Q: What does r²SCAN give for Mg3PbS4 in R3m, No. 160 (at 4 GPa) (remark: doubtful)?
A: The m_h* (harmonic average over directions) is 2.049 mₑ.

Q: What does PET-OMat-S (machine-learned potential) give for Ag5CuSn2 in Pmm2 (-2% biaxial strain in the (010) plane)?
A: The E_strain is 3.210 meV atom⁻¹ and the average in-plane normal stress (+ tensile, − compressive) is -1.421 GPa.